Simulation summary

FeSi-type AlPt
functional: DFT (r2SCAN)
centroid of the Pt-projected phonon DOS: 108 1/cm
centroid of the Al-projected phonon DOS: 292 1/cm

ErLiS2 (space group R-3m, no. 166)
functional: DFT (r2SCAN)
centroid of the Li-projected phonon DOS: 197 1/cm
centroid of the Er-projected phonon DOS: 108 1/cm
centroid of the S-projected phonon DOS: 233 1/cm